Simulation summary

At the r2SCAN level, α-WB (I41/amd) shows an elastic stiffness constant C11 of 598 GPa, an elastic stiffness constant C12 of 242 GPa, an elastic stiffness constant C13 of 241 GPa, an elastic stiffness constant C33 of 618 GPa, an elastic stiffness constant C44 of 243 GPa and an elastic stiffness constant C66 of 269 GPa.
According to r2SCAN, Rh4AgIn5 (P4/mmm) has an elastic stiffness constant C11 of 202 GPa, an elastic stiffness constant C12 of 99.9 GPa, an elastic stiffness constant C13 of 125 GPa, an elastic stiffness constant C33 of 140 GPa, an elastic stiffness constant C44 of 50.7 GPa and an elastic stiffness constant C66 of 65.0 GPa.
According to r2SCAN, V2GaSn2 (Cmce) has an elastic stiffness constant C11 of 174 GPa, an elastic stiffness constant C12 of 42.9 GPa, an elastic stiffness constant C13 of 62.8 GPa, an elastic stiffness constant C22 of 215 GPa, an elastic stiffness constant C23 of 52.1 GPa and an elastic stiffness constant C33 of 203 GPa.
According to r2SCAN, CaRhAs (I4/mmm) has an elastic stiffness constant C11 of 149 GPa, an elastic stiffness constant C12 of 66.2 GPa, an elastic stiffness constant C13 of 46.9 GPa, an elastic stiffness constant C33 of 120 GPa, an elastic stiffness constant C44 of 40.2 GPa and an elastic stiffness constant C66 of 75.3 GPa.